Calculations on lanthanum titanium oxide (La2Ti3O9) (P-1) with r2SCAN yield an energy spacing of the two uppermost valence bands of 0.05 eV.